Simulation summary

hybrid DFT (HSE06) gives Sb substituting for Bi in PtBi2 [P-3m1] (16.7% Sb) a density of states within about 0.4 eV of the Fermi level of 0.441 states/eV per atom.